Relaxed structures from a DFT study of these cases:
- a layer of atomic N on the Si/Ti-terminated TiSi(210) surface; axes b < c < a, 5.1 N atoms/nm²
- subsurface interstitial N under the Si/Ti-terminated TiSi(210) surface; axes b < c < a
- inward diffusion of N at the Si/Ti-terminated TiSi(210) surface; axes b < c < a
- outward diffusion of N at the Si/Ti-terminated TiSi(210) surface; axes b < c < a
- the transition state for diffusion of N into the Si/Ti-terminated TiSi(210) surface; axes b < c < a

They can include metastable forms, forms that only their symmetry keeps from distorting, and reference structures, such as a clean host or a free molecule. Many lattices were held, and may come from another functional. Learned potentials proposed many of the starting structures, and made any amorphous part.

A slab (5 N, 40 Si and 40 Ti atoms), relaxed in rev-vdW-DF2 with the first 24 atoms held:
85
Lattice="10.9641 0 0 -4.5495 8.8918 0 0 0 24" pbc="T T F"
Si 2.249 3.132 5.5
Si 7.063 4.437 5.5
Si -0.026 7.578 5.5
Si 4.788 8.883 5.5
Ti 0.701 1.08 5.642
Ti 4.493 4.382 5.642
Ti -1.574 5.526 5.642
Ti 2.218 8.828 5.642
Ti 3.853 1.25 6.136
Ti 8.75 2.393 6.136
Ti 1.578 5.696 6.136
Ti 6.475 6.839 6.136
Si 6.18 2.338 6.278
Si 0.03 3.644 6.278
Si 3.905 6.785 6.278
Si -2.245 8.089 6.278
Si -0.157 1.901 7.926
Si 4.657 3.206 7.926
Si -2.432 6.347 7.926
Si 2.382 7.652 7.926
Ti 2.087 3.151 8.068
Ti 6.984 4.295 8.068
Ti -0.188 7.597 8.068
Ti 4.709 8.741 8.068
Ti 1.445 0.028 8.572
Ti 6.35 1.156 8.568
Ti -0.83 4.471 8.57
Ti 4.076 5.602 8.574
Si 3.772 1.114 8.696
Si 8.593 2.407 8.696
Si 1.497 5.555 8.699
Si 6.316 6.858 8.703
Si 8.406 0.669 10.351
Si 2.255 1.98 10.358
Si 6.129 5.117 10.354
Si -0.019 6.423 10.353
Ti -0.321 1.92 10.51
Ti 4.581 3.065 10.52
Ti -2.595 6.364 10.508
Ti 2.312 7.5 10.508
Ti 7.745 3.244 10.963
Ti 1.681 4.384 10.984
Ti 5.467 7.682 10.992
Ti -0.597 8.833 10.964
Si 6.199 1.185 11.131
Si -0.895 4.328 11.135
Si 3.924 5.617 11.148
Si -3.176 8.776 11.134
Si -0.137 0.743 12.802
Si -2.412 5.197 12.791
Si 1.448 8.334 12.778
Ti 8.252 0.667 12.921
Ti 2.181 1.855 12.927
Si 3.744 3.897 12.857
Ti 5.98 5.127 12.931
Ti -0.098 6.291 12.921
Ti 5.352 1.99 13.406
Ti -0.717 3.154 13.413
Ti 3.041 6.46 13.406
Ti -3.003 7.601 13.396
Si 7.687 3.076 13.51
Si 1.503 4.403 13.541
Si -0.77 8.857 13.513
Si 5.398 7.519 13.575
Si 6.217 3.781 15.187
Si -1.069 7.228 15.211
Si 3.869 8.333 15.212
Si 1.247 2.764 15.269
Ti -0.317 0.703 15.384
Ti -2.567 5.133 15.38
Ti 1.256 8.282 15.357
Ti 3.621 3.838 15.587
Ti 2.973 0.894 15.787
Ti 7.952 1.878 15.807
Ti 0.589 5.367 15.785
Ti 5.652 6.267 15.915
Si 2.954 6.349 16.076
Si -0.875 3.345 16.241
Si -3.156 7.827 16.23
Si 5.436 1.762 16.256
N 9.608 1.722 16.739
N 7.385 6.17 16.702
N 1.424 6.795 16.727
N 3.825 2.279 16.761
N 4.182 5.348 16.75

A slab (5 N, 40 Si and 40 Ti atoms), relaxed in rev-vdW-DF2 with the first 24 atoms held:
85
Lattice="10.9641 0 0 -4.5495 8.8918 0 0 0 24" pbc="T T F"
Si 2.249 3.132 5.5
Si 7.063 4.437 5.5
Si -0.026 7.578 5.5
Si 4.788 8.883 5.5
Ti 0.701 1.08 5.642
Ti 4.493 4.382 5.642
Ti -1.574 5.526 5.642
Ti 2.218 8.828 5.642
Ti 3.853 1.25 6.136
Ti 8.75 2.393 6.136
Ti 1.578 5.696 6.136
Ti 6.475 6.839 6.136
Si 6.18 2.338 6.278
Si 0.03 3.644 6.278
Si 3.905 6.785 6.278
Si -2.245 8.089 6.278
Si -0.157 1.901 7.926
Si 4.657 3.206 7.926
Si -2.432 6.347 7.926
Si 2.382 7.652 7.926
Ti 2.087 3.151 8.068
Ti 6.984 4.295 8.068
Ti -0.188 7.597 8.068
Ti 4.709 8.741 8.068
Ti 1.447 0.026 8.578
Ti 6.352 1.155 8.569
Ti -0.828 4.471 8.572
Ti 4.075 5.602 8.567
Si 3.774 1.109 8.701
Si 8.594 2.407 8.698
Si 1.497 5.559 8.694
Si 6.316 6.857 8.702
Si 8.408 0.671 10.358
Si 2.256 1.977 10.356
Si 6.131 5.119 10.352
Si -0.019 6.428 10.352
Ti -0.316 1.918 10.524
Ti 4.58 3.062 10.506
Ti -2.595 6.375 10.51
Ti 2.307 7.506 10.506
Ti 7.748 3.24 10.966
Ti 1.685 4.387 10.964
Ti 5.472 7.69 10.987
Ti -0.599 8.832 10.99
Si 6.195 1.182 11.134
Si -0.891 4.332 11.131
Si 3.924 5.633 11.137
Si -3.177 8.785 11.149
Si 3.738 3.893 12.789
Si -2.418 5.189 12.783
Si 1.459 8.342 12.799
Ti 8.268 0.683 12.93
Si -0.124 0.753 12.859
Ti 2.178 1.848 12.933
Ti 5.983 5.129 12.921
Ti -0.106 6.299 12.92
Ti 5.343 2.007 13.398
Ti -0.729 3.174 13.405
Ti 3.074 6.463 13.417
Ti -3.008 7.577 13.407
Si 7.67 3.083 13.514
Si 1.517 4.433 13.514
Si 5.387 7.532 13.539
Si -0.77 8.868 13.576
Si 1.226 2.829 15.187
Si 6.173 3.798 15.214
Si -1.002 7.152 15.214
Si 3.913 8.285 15.269
Ti 3.599 3.807 15.379
Ti -2.575 5.066 15.356
Ti 1.327 8.227 15.386
Ti -0.243 0.691 15.594
Ti 7.954 1.886 15.785
Ti 0.702 5.352 15.811
Ti 5.638 6.231 15.777
Ti 2.914 0.921 15.913
Si -3.149 7.574 16.077
Si 5.44 1.756 16.228
Si 3.145 6.225 16.242
Si -0.867 3.378 16.259
N 3.848 2.379 16.704
N 7.285 6.071 16.726
N 1.544 6.784 16.737
N 1.311 0.263 16.755
N 9.573 1.769 16.764

A slab (5 N, 40 Si and 40 Ti atoms), relaxed in rev-vdW-DF2 with the first 24 atoms held:
85
Lattice="10.9641 0 0 -4.5495 8.8918 0 0 0 24" pbc="T T F"
Si 2.249 3.132 5.5
Si 7.063 4.437 5.5
Si -0.026 7.578 5.5
Si 4.788 8.883 5.5
Ti 0.701 1.08 5.642
Ti 4.493 4.382 5.642
Ti -1.574 5.526 5.642
Ti 2.218 8.828 5.642
Ti 3.853 1.25 6.136
Ti 8.75 2.393 6.136
Ti 1.578 5.696 6.136
Ti 6.475 6.839 6.136
Si 6.18 2.338 6.278
Si 0.03 3.644 6.278
Si 3.905 6.785 6.278
Si -2.245 8.089 6.278
Si -0.157 1.901 7.926
Si 4.657 3.206 7.926
Si -2.432 6.347 7.926
Si 2.382 7.652 7.926
Ti 2.087 3.151 8.068
Ti 6.984 4.295 8.068
Ti -0.188 7.597 8.068
Ti 4.709 8.741 8.068
Ti 1.443 0.027 8.575
Ti 6.349 1.152 8.57
Ti -0.83 4.472 8.579
Ti 4.076 5.598 8.571
Si 3.767 1.115 8.689
Si 8.59 2.411 8.701
Si 1.495 5.556 8.694
Si 6.318 6.855 8.699
Si 8.407 0.673 10.35
Si 2.258 1.982 10.358
Si 6.135 5.118 10.357
Si -0.017 6.421 10.361
Ti -0.322 1.923 10.508
Ti 4.591 3.062 10.502
Ti -2.594 6.36 10.526
Ti 2.316 7.507 10.5
Ti -0.591 8.834 10.946
Ti 7.746 3.244 10.987
Ti 1.677 4.386 10.971
Ti 5.469 7.688 10.976
Si 6.203 1.182 11.132
Si 3.925 5.623 11.134
Si -3.17 8.776 11.139
Si -0.902 4.334 11.154
Si -0.146 0.75 12.791
Si 3.74 3.884 12.788
Si 1.467 8.326 12.774
Ti 8.242 0.665 12.927
Ti 2.179 1.835 12.934
Ti 5.97 5.111 12.94
Si -2.41 5.199 12.857
Ti -0.098 6.276 12.941
Ti 5.359 2.004 13.402
Ti -0.713 3.152 13.428
Ti 3.074 6.445 13.395
Ti -2.987 7.63 13.417
Si 1.523 4.401 13.536
Si 5.431 7.511 13.545
Si -0.743 8.854 13.475
Si 7.701 3.062 13.555
Si 6.22 3.837 15.214
Si 3.914 8.254 15.17
Si 1.412 2.771 15.323
Si -0.928 7.309 15.251
Ti -0.226 0.645 15.369
Ti 3.637 4.078 15.4
Ti 1.341 8.519 15.383
Ti -2.448 5.141 15.56
Ti 2.929 0.848 15.654
Ti 0.592 5.343 15.75
Ti 7.882 1.778 15.904
Ti 5.652 6.306 15.911
Si -0.828 3.138 16.069
Si 5.081 1.996 16.195
Si 2.82 6.405 16.206
Si -3.095 7.816 16.242
N 6.392 0.934 16.741
N 9.634 1.623 16.711
N 4.187 5.408 16.737
N 7.377 6.203 16.737
N -0.882 4.713 16.767

A slab (5 N, 40 Si and 40 Ti atoms), relaxed in rev-vdW-DF2 with the first 24 atoms held:
85
Lattice="10.9641 0 0 -4.5495 8.8918 0 0 0 24" pbc="T T F"
Si 2.249 3.132 5.5
Si 7.063 4.437 5.5
Si -0.026 7.578 5.5
Si 4.788 8.883 5.5
Ti 0.701 1.08 5.642
Ti 4.493 4.382 5.642
Ti -1.574 5.526 5.642
Ti 2.218 8.828 5.642
Ti 3.853 1.25 6.136
Ti 8.75 2.393 6.136
Ti 1.578 5.696 6.136
Ti 6.475 6.839 6.136
Si 6.18 2.338 6.278
Si 0.03 3.644 6.278
Si 3.905 6.785 6.278
Si -2.245 8.089 6.278
Si -0.157 1.901 7.926
Si 4.657 3.206 7.926
Si -2.432 6.347 7.926
Si 2.382 7.652 7.926
Ti 2.087 3.151 8.068
Ti 6.984 4.295 8.068
Ti -0.188 7.597 8.068
Ti 4.709 8.741 8.068
Ti 1.446 0.026 8.567
Ti 6.351 1.153 8.571
Ti -0.83 4.471 8.574
Ti 4.071 5.604 8.588
Si 3.775 1.108 8.7
Si 8.592 2.409 8.697
Si 1.492 5.559 8.691
Si 6.315 6.856 8.706
Si 8.408 0.668 10.343
Si 2.258 1.974 10.348
Si 6.118 5.126 10.359
Si -0.014 6.419 10.366
Ti -0.315 1.927 10.504
Ti 4.585 3.067 10.498
Ti -2.595 6.364 10.508
Ti 2.304 7.508 10.502
Ti 7.736 3.243 10.968
Ti 1.681 4.378 10.954
Ti 5.468 7.687 10.999
Ti -0.595 8.822 10.986
Si 6.194 1.174 11.135
Si -0.903 4.331 11.135
Si -3.172 8.772 11.13
Si 3.912 5.656 11.201
Si -0.132 0.75 12.791
Si 3.741 3.861 12.765
Si -2.41 5.21 12.801
Si 1.496 8.307 12.807
Ti 8.266 0.735 12.887
Ti 2.197 1.809 12.912
Ti 5.972 5.151 12.931
Ti -0.08 6.28 12.957
Ti 5.35 1.98 13.398
Ti -0.746 3.135 13.401
Ti -3.005 7.604 13.403
Si 7.655 3.116 13.522
Si 1.49 4.345 13.486
Si 5.374 7.566 13.581
Si -0.75 8.815 13.556
Ti 3.078 6.377 13.703
Si 1.263 2.739 15.23
Si 6.163 3.819 15.217
Si 3.809 8.479 15.19
Ti 3.605 3.7 15.317
Si -1.022 7.165 15.305
Ti -0.33 0.777 15.38
Ti -2.651 5.188 15.393
Ti 1.267 8.331 15.393
N 3.261 5.523 15.749
Ti 2.962 0.869 15.828
Ti 7.99 2.006 15.839
Ti 1.041 5.439 15.816
Ti 5.427 6.267 15.799
Si -0.816 3.486 16.202
Si -3.23 7.777 16.179
Si 5.429 1.8 16.262
N 9.656 1.854 16.737
N 3.805 2.298 16.741
N 7.156 6.174 16.659
Si 3.121 6.904 16.888
N 1.388 7.041 16.903

A slab (5 N, 40 Si and 40 Ti atoms), relaxed in rev-vdW-DF2 with the first 24 atoms held:
85
Lattice="10.9641 0 0 -4.5495 8.8918 0 0 0 24" pbc="T T F"
Si 2.249 3.132 5.5
Si 7.063 4.437 5.5
Si -0.026 7.578 5.5
Si 4.788 8.883 5.5
Ti 0.701 1.08 5.642
Ti 4.493 4.382 5.642
Ti -1.574 5.526 5.642
Ti 2.218 8.828 5.642
Ti 3.853 1.25 6.136
Ti 8.75 2.393 6.136
Ti 1.578 5.696 6.136
Ti 6.475 6.839 6.136
Si 6.18 2.338 6.278
Si 0.03 3.644 6.278
Si 3.905 6.785 6.278
Si -2.245 8.089 6.278
Si -0.157 1.901 7.926
Si 4.657 3.206 7.926
Si -2.432 6.347 7.926
Si 2.382 7.652 7.926
Ti 2.087 3.151 8.068
Ti 6.984 4.295 8.068
Ti -0.188 7.597 8.068
Ti 4.709 8.741 8.068
Ti 1.448 0.025 8.576
Ti 6.355 1.155 8.571
Ti -0.83 4.471 8.552
Ti 4.075 5.604 8.579
Si 3.78 1.107 8.709
Si 8.592 2.405 8.702
Si 1.502 5.557 8.685
Si 6.318 6.856 8.705
Si -0.025 6.406 10.312
Si 8.399 0.668 10.373
Si 2.261 1.972 10.356
Si 6.124 5.126 10.36
Ti -0.319 1.907 10.5
Ti 4.585 3.069 10.498
Ti -2.598 6.366 10.501
Ti 2.283 7.516 10.533
Ti 7.734 3.249 10.975
Ti 1.674 4.383 10.952
Ti 5.47 7.69 10.999
Ti -0.575 8.807 11.016
Si 6.198 1.202 11.144
Si -0.911 4.308 11.097
Si -3.164 8.773 11.145
Si 3.914 5.644 11.165
Si -0.137 0.767 12.8
Si 3.786 3.868 12.787
Si -2.426 5.191 12.78
Ti -0.115 6.227 12.834
Ti 2.175 1.853 12.917
Ti 5.982 5.162 12.94
Si 1.435 8.37 12.865
Ti 8.243 0.694 12.964
Ti -0.717 3.18 13.387
Ti -2.971 7.601 13.427
Ti 5.371 1.993 13.456
Si 1.564 4.302 13.478
Ti 3.063 6.448 13.522
Si 3.738 0.024 13.57
Si 7.672 3.113 13.552
Si 5.405 7.58 13.572
N 1.162 6.963 14.186
Si 1.275 2.806 15.272
Si 6.202 3.891 15.265
Si 3.958 8.32 15.348
Ti -0.293 0.78 15.392
Ti 3.612 3.862 15.385
Ti -2.562 5.227 15.367
Si -1.065 7.326 15.395
Ti 1.428 8.286 15.629
Ti 0.848 5.533 15.657
Ti 3.001 0.98 15.835
Ti 7.988 1.936 15.842
Ti 5.725 6.358 15.837
Si -0.847 3.478 16.138
Si 5.45 1.882 16.316
Si -3.177 7.907 16.29
Si 3.259 6.209 16.448
N 9.658 1.864 16.728
N 3.822 2.432 16.743
N 7.379 6.237 16.748
N 1.654 6.811 16.881

A slab (5 N, 40 Si and 40 Ti atoms), relaxed in rev-vdW-DF2 with the first 24 atoms held:
85
Lattice="10.9641 0 0 -4.5495 8.8918 0 0 0 24" pbc="T T F"
Si 2.249 3.132 5.5
Si 7.063 4.437 5.5
Si -0.026 7.578 5.5
Si 4.788 8.883 5.5
Ti 0.701 1.08 5.642
Ti 4.493 4.382 5.642
Ti -1.574 5.526 5.642
Ti 2.218 8.828 5.642
Ti 3.853 1.25 6.136
Ti 8.75 2.393 6.136
Ti 1.578 5.696 6.136
Ti 6.475 6.839 6.136
Si 6.18 2.338 6.278
Si 0.03 3.644 6.278
Si 3.905 6.785 6.278
Si -2.245 8.089 6.278
Si -0.157 1.901 7.926
Si 4.657 3.206 7.926
Si -2.432 6.347 7.926
Si 2.382 7.652 7.926
Ti 2.087 3.151 8.068
Ti 6.984 4.295 8.068
Ti -0.188 7.597 8.068
Ti 4.709 8.741 8.068
Ti 1.446 0.026 8.578
Ti 6.353 1.156 8.563
Ti -0.827 4.475 8.579
Ti 4.074 5.6 8.568
Si 3.775 1.11 8.708
Si 8.594 2.414 8.699
Si 1.495 5.558 8.699
Si 6.317 6.854 8.701
Si 8.411 0.675 10.351
Si 2.252 1.981 10.354
Si 6.131 5.115 10.354
Si -0.02 6.435 10.366
Ti -0.321 1.929 10.512
Ti 4.576 3.066 10.5
Ti -2.598 6.372 10.518
Ti 2.322 7.506 10.481
Ti 7.746 3.242 10.983
Ti 1.674 4.388 10.979
Ti 5.465 7.685 10.979
Ti -0.597 8.848 11.019
Si 6.203 1.189 11.123
Si 3.918 5.625 11.139
Si -0.9 4.343 11.151
Si -3.18 8.781 11.15
Si 1.49 8.297 12.722
Si -0.16 0.752 12.801
Si 3.72 3.88 12.801
Si -2.419 5.208 12.816
Ti 8.243 0.691 12.927
Ti 2.125 1.856 12.909
Ti 5.971 5.144 12.918
Ti -0.1 6.322 12.954
Ti 5.34 2.019 13.411
Ti -0.747 3.149 13.419
Ti 3.079 6.426 13.417
Ti -3.018 7.609 13.444
Si 1.49 4.415 13.547
Si 5.375 7.547 13.542
Si 7.652 3.103 13.552
Si -0.8 8.834 13.569
N 4.683 0.763 14.968
Si 6.105 3.866 15.204
Si 1.184 2.772 15.251
Si -1.106 7.074 15.279
Ti 1.343 8.114 15.32
Si 3.881 8.266 15.258
Ti -0.341 0.69 15.391
Ti 3.527 3.816 15.408
Ti 8.299 5.115 15.416
Ti 7.928 1.852 15.81
Ti 5.64 6.311 15.805
Ti 2.841 0.952 15.88
Ti 0.679 5.323 15.854
Si -0.927 3.373 16.247
Si -3.196 7.785 16.248
Si 5.359 1.858 16.278
Si 3.14 6.186 16.267
N 9.574 1.731 16.724
N 3.764 2.376 16.78
N 7.28 6.164 16.759
N 1.542 6.754 16.756

A slab (5 N, 40 Si and 40 Ti atoms), relaxed in rev-vdW-DF2 with the first 24 atoms held:
85
Lattice="10.9641 0 0 -4.5495 8.8918 0 0 0 24" pbc="T T F"
Si 2.249 3.132 5.5
Si 7.063 4.437 5.5
Si -0.026 7.578 5.5
Si 4.788 8.883 5.5
Ti 0.701 1.08 5.642
Ti 4.493 4.382 5.642
Ti -1.574 5.526 5.642
Ti 2.218 8.828 5.642
Ti 3.853 1.25 6.136
Ti 8.75 2.393 6.136
Ti 1.578 5.696 6.136
Ti 6.475 6.839 6.136
Si 6.18 2.338 6.278
Si 0.03 3.644 6.278
Si 3.905 6.785 6.278
Si -2.245 8.089 6.278
Si -0.157 1.901 7.926
Si 4.657 3.206 7.926
Si -2.432 6.347 7.926
Si 2.382 7.652 7.926
Ti 2.087 3.151 8.068
Ti 6.984 4.295 8.068
Ti -0.188 7.597 8.068
Ti 4.709 8.741 8.068
Ti 1.45 0.03 8.58
Ti 6.347 1.153 8.57
Ti -0.831 4.471 8.561
Ti 4.076 5.603 8.572
Si 3.77 1.115 8.708
Si 8.589 2.406 8.694
Si 1.499 5.556 8.691
Si 6.318 6.856 8.696
Si -0.018 6.427 10.342
Si 8.405 0.672 10.356
Si 2.267 1.975 10.398
Si 6.128 5.119 10.351
Ti -0.312 1.931 10.498
Ti 4.584 3.063 10.518
Ti -2.597 6.372 10.501
Ti 2.312 7.502 10.505
Ti 7.74 3.239 10.965
Ti 1.682 4.388 10.965
Ti 5.473 7.687 10.969
Ti -0.593 8.828 10.987
Si 6.192 1.183 11.144
Si -0.9 4.336 11.111
Si 3.926 5.619 11.148
Si -3.166 8.779 11.15
Si -0.172 0.749 12.756
Si 3.728 3.866 12.824
Si -2.422 5.183 12.769
Si 1.472 8.324 12.796
Ti 8.25 0.688 12.936
Ti 5.976 5.129 12.922
Ti -0.109 6.29 12.9
Ti 2.122 1.804 13.122
Ti 5.345 1.986 13.439
Ti -0.754 3.187 13.376
Ti 3.096 6.466 13.419
Ti -2.989 7.551 13.394
Si 7.651 3.098 13.52
Si 1.513 4.462 13.501
Si 5.41 7.545 13.533
Si -0.741 8.814 13.564
N 1.698 1.556 15.198
Si 6.156 3.826 15.238
Si -1.014 7.125 15.219
Ti -0.157 0.707 15.345
Si 1.032 3.117 15.3
Si 3.952 8.289 15.267
Ti 3.607 3.752 15.43
Ti -2.618 5.114 15.355
Ti 1.363 8.243 15.381
Ti 8.02 1.899 15.762
Ti 5.682 6.303 15.78
Ti 0.714 5.437 15.884
Ti 3.18 0.723 15.984
Si 3.19 6.22 16.227
Si 5.526 1.766 16.281
Si -3.083 7.692 16.315
Si -1.003 3.483 16.394
N 9.722 1.728 16.645
N 7.307 6.095 16.743
N 3.908 2.311 16.777
N 1.615 6.837 16.764

A slab (5 N, 40 Si and 40 Ti atoms), relaxed in rev-vdW-DF2 with the first 24 atoms held:
85
Lattice="10.9641 0 0 -4.5495 8.8918 0 0 0 24" pbc="T T F"
Si 2.249 3.132 5.5
Si 7.063 4.437 5.5
Si -0.026 7.578 5.5
Si 4.788 8.883 5.5
Ti 0.701 1.08 5.642
Ti 4.493 4.382 5.642
Ti -1.574 5.526 5.642
Ti 2.218 8.828 5.642
Ti 3.853 1.25 6.136
Ti 8.75 2.393 6.136
Ti 1.578 5.696 6.136
Ti 6.475 6.839 6.136
Si 6.18 2.338 6.278
Si 0.03 3.644 6.278
Si 3.905 6.785 6.278
Si -2.245 8.089 6.278
Si -0.157 1.901 7.926
Si 4.657 3.206 7.926
Si -2.432 6.347 7.926
Si 2.382 7.652 7.926
Ti 2.087 3.151 8.068
Ti 6.984 4.295 8.068
Ti -0.188 7.597 8.068
Ti 4.709 8.741 8.068
Ti 6.333 1.147 8.544
Ti 1.45 0.034 8.584
Ti -0.837 4.463 8.62
Ti 4.078 5.607 8.576
Si 3.766 1.117 8.707
Si 8.586 2.398 8.68
Si 1.495 5.551 8.71
Si 6.321 6.872 8.697
Si 8.357 0.605 10.267
Si 6.115 5.16 10.344
Si 2.244 1.997 10.377
Si 0.001 6.455 10.36
Ti 4.576 3.077 10.509
Ti -2.573 6.345 10.525
Ti 2.309 7.494 10.513
Ti -0.389 1.914 10.583
Ti 7.692 3.242 10.897
Ti 1.695 4.408 11.023
Ti 5.499 7.738 10.99
Ti -0.559 8.855 10.999
Si 6.21 1.2 11.128
Si -0.886 4.385 11.206
Si 3.942 5.658 11.152
Si -3.112 8.769 11.15
N 9.216 2.748 12.051
Ti 8.394 0.84 12.839
Si 3.824 3.925 12.825
Si 1.553 8.387 12.813
Si 0.016 0.726 12.871
Ti 6.062 5.164 12.923
Si -2.361 5.353 12.864
Ti -0.016 6.296 12.949
Ti 2.261 1.887 12.968
Ti 5.457 2.071 13.428
Ti 3.15 6.507 13.425
Ti -2.913 7.675 13.466
Si 3.889 0 13.574
Ti -0.56 3.181 13.556
Si 7.729 3.23 13.583
Si 1.643 4.441 13.61
Si 5.469 7.569 13.559
Si 3.981 8.354 15.244
Si 6.248 3.9 15.317
Si -0.93 7.255 15.303
Ti -0.233 0.769 15.434
Si 1.368 2.798 15.36
Ti 3.7 3.824 15.428
Ti -2.482 5.191 15.411
Ti 1.416 8.269 15.399
Ti 8.071 1.953 15.784
Ti 5.784 6.385 15.821
Ti 3.093 0.956 15.853
Ti 0.794 5.402 15.86
Si 5.553 1.8 16.244
Si -0.768 3.432 16.349
Si 3.263 6.269 16.253
Si -3.052 7.876 16.271
N 7.437 6.231 16.743
N 9.69 1.789 16.776
N 3.962 2.367 16.771
N 1.666 6.837 16.753

A slab (5 N, 40 Si and 40 Ti atoms), relaxed in rev-vdW-DF2 with the first 24 atoms held:
85
Lattice="10.9641 0 0 -4.5495 8.8918 0 0 0 24" pbc="T T F"
Si 2.249 3.132 5.5
Si 7.063 4.437 5.5
Si -0.026 7.578 5.5
Si 4.788 8.883 5.5
Ti 0.701 1.08 5.642
Ti 4.493 4.382 5.642
Ti -1.574 5.526 5.642
Ti 2.218 8.828 5.642
Ti 3.853 1.25 6.136
Ti 8.75 2.393 6.136
Ti 1.578 5.696 6.136
Ti 6.475 6.839 6.136
Si 6.18 2.338 6.278
Si 0.03 3.644 6.278
Si 3.905 6.785 6.278
Si -2.245 8.089 6.278
Si -0.157 1.901 7.926
Si 4.657 3.206 7.926
Si -2.432 6.347 7.926
Si 2.382 7.652 7.926
Ti 2.087 3.151 8.068
Ti 6.984 4.295 8.068
Ti -0.188 7.597 8.068
Ti 4.709 8.741 8.068
Ti 1.447 0.017 8.603
Ti 6.351 1.152 8.564
Ti -0.834 4.465 8.574
Ti 4.081 5.602 8.565
Si 3.768 1.122 8.667
Si 8.589 2.406 8.702
Si 1.511 5.543 8.68
Si 6.312 6.851 8.696
Si 0.007 6.366 10.298
Si 8.409 0.66 10.356
Si 2.259 1.981 10.361
Si 6.138 5.129 10.368
Ti -0.334 1.932 10.52
Ti 4.576 3.077 10.502
Ti 2.285 7.513 10.502
Ti -2.563 6.424 10.591
Ti -0.552 8.84 10.903
Ti 7.73 3.234 10.981
Ti 1.656 4.375 10.972
Ti 5.483 7.683 10.992
Si 6.207 1.199 11.131
Si -0.926 4.335 11.148
Si 3.897 5.638 11.132
Si -3.217 8.835 11.164
N -1.699 7.885 12.222
Si -0.174 0.742 12.835
Si 3.674 3.906 12.792
Si -2.486 5.095 12.825
Si 1.444 8.341 12.787
Ti 8.221 0.684 12.927
Ti 2.114 1.898 12.937
Ti 5.925 5.134 12.938
Ti -0.222 6.34 12.88
Ti 5.257 1.993 13.371
Ti -0.797 3.13 13.42
Ti 2.997 6.438 13.406
Si 1.42 4.421 13.536
Ti -3.13 7.514 13.534
Si 7.582 3.059 13.56
Si 5.281 7.539 13.554
Si -0.827 8.873 13.599
Si 1.137 2.76 15.262
Si 6.073 3.803 15.262
Ti 1.223 8.166 15.347
Si 3.802 8.256 15.277
Ti 10.544 0.688 15.411
Ti 3.499 3.746 15.382
Ti 8.273 5.135 15.409
Si -1.138 7.185 15.355
Ti 2.812 0.876 15.809
Ti 7.856 1.834 15.814
Ti 0.599 5.336 15.818
Ti 5.586 6.293 15.804
Si 5.314 1.706 16.171
Si -0.984 3.363 16.244
Si 3.066 6.163 16.23
Si -3.278 7.803 16.342
N 9.511 1.736 16.746
N 3.729 2.278 16.704
N 1.477 6.755 16.731
N 7.222 6.151 16.764

A slab (5 N, 40 Si and 40 Ti atoms), relaxed in rev-vdW-DF2 with the first 24 atoms held:
85
Lattice="10.9641 0 0 -4.5495 8.8918 0 0 0 24" pbc="T T F"
Si 2.249 3.132 5.5
Si 7.063 4.437 5.5
Si -0.026 7.578 5.5
Si 4.788 8.883 5.5
Ti 0.701 1.08 5.642
Ti 4.493 4.382 5.642
Ti -1.574 5.526 5.642
Ti 2.218 8.828 5.642
Ti 3.853 1.25 6.136
Ti 8.75 2.393 6.136
Ti 1.578 5.696 6.136
Ti 6.475 6.839 6.136
Si 6.18 2.338 6.278
Si 0.03 3.644 6.278
Si 3.905 6.785 6.278
Si -2.245 8.089 6.278
Si -0.157 1.901 7.926
Si 4.657 3.206 7.926
Si -2.432 6.347 7.926
Si 2.382 7.652 7.926
Ti 2.087 3.151 8.068
Ti 6.984 4.295 8.068
Ti -0.188 7.597 8.068
Ti 4.709 8.741 8.068
Ti 1.433 0.023 8.578
Ti 6.344 1.157 8.559
Ti -0.818 4.484 8.61
Ti 4.067 5.601 8.566
Si 3.756 1.114 8.7
Si 8.589 2.414 8.696
Si 1.492 5.55 8.672
Si 6.317 6.85 8.702
Si 8.391 0.691 10.349
Si 6.142 5.102 10.348
Si 2.225 1.982 10.366
Si -0.059 6.465 10.38
Ti -0.341 1.9 10.51
Ti 4.554 3.052 10.505
Ti -2.592 6.358 10.531
Ti 2.355 7.517 10.464
Ti 7.708 3.221 10.984
Ti 1.644 4.404 11.018
Ti 5.426 7.681 10.971
Ti -0.661 8.876 10.993
Si 6.156 1.18 11.117
Si 3.982 5.57 11.12
Si -0.965 4.285 11.155
Si -3.214 8.762 11.153
N 1.28 6.334 11.696
Si -0.204 0.725 12.807
Si 3.665 3.882 12.799
Si -2.496 5.161 12.82
Si 1.344 8.439 12.804
Ti 8.186 0.651 12.915
Ti 2.118 1.809 12.946
Ti 5.922 5.097 12.933
Ti -0.187 6.217 13.046
Ti 2.868 6.445 13.275
Ti 5.253 2.006 13.406
Ti -0.795 3.126 13.432
Ti -3.088 7.569 13.438
Si 7.585 3.059 13.546
Si 5.286 7.499 13.522
Si 1.473 4.269 13.645
Si -0.851 8.81 13.569
Si 3.802 8.221 15.24
Si 1.154 2.679 15.333
Si 6.088 3.789 15.268
Si -1.137 7.177 15.325
Ti 10.546 0.642 15.391
Ti 3.519 3.695 15.402
Ti 8.29 5.099 15.401
Ti 1.236 8.147 15.357
Ti 2.879 0.856 15.846
Ti 7.866 1.81 15.792
Ti 0.603 5.303 15.828
Ti 5.609 6.279 15.792
Si 5.361 1.694 16.229
Si 3.07 6.134 16.188
Si -0.98 3.316 16.252
Si -3.268 7.788 16.266
N 9.506 1.682 16.735
N 7.249 6.137 16.736
N 1.489 6.726 16.719
N 3.775 2.259 16.757
